- 2H-PbI₂ (P3̄m1), -2.25% equibiaxial strain in (0001): PET-OMat-S+D3(BJ) (machine-learned potential) E_strained − E_unstrained 3.425 meV atom⁻¹, avg. in-plane stress (+ = tension) -0.602 GPa
- SbFeO₂F₂ (C2/c): PBE+U largest atomic spin magnetic moment 4.360 μ_B
- fluorite-type Al₂Cu: DFT-PBEsol formation energy per atom -0.2 eV/atom [lab value: Al2Cu (I4/mcm): formation enthalpy -9.75 kcal/mol (298 K)]
- In₄Al₂As₅Sb (Cm): DFT-PBEsol calculated bandgap energy 0.0 eV
- HfTaC₂ (P4/mmm), 10 GPa: DFT-PBEsol density of states within about 0.2 eV of the Fermi energy 0.267 states/eV per atom
- Sr₂NCl (R3̄m): DFT-PBEsol lowest q = 0 optical phonon frequency ν_opt (minus sign if imaginary) 108.5 cm^-1
- GeSi₄C₄Sn (P3m1), 6 GPa: rev-vdW-DF2 relative volume change -5.373 %
- AuInO₃ (C2/c): DFT-PBE formation energy per atom -0.8 eV/atom
- Sr₂BiNbO₆ (P4/mmm): MACE-MPA-0 (machine-learned potential) lowest q = 0 optical phonon frequency ν_opt (minus sign if imaginary) -174.7 cm^-1
- HfNb₇N₈ (Cmmm): DFT-PBEsol formation energy per atom -1.3 eV/atom
- MnFeCo₂Ni₄ (Pmm2): DFT-r2SCAN (remark: doubtful: it includes the strain energy of another functional's geometry) formation energy per atom -0.1 eV/atom
- CaPbTi2O6 (Pmm2): SevenNet-0 (machine-learned potential) (remark: doubtful: it relaxed to a cell whose proportions differ from the given one's by over 8%) V/N 14 Å^3/atom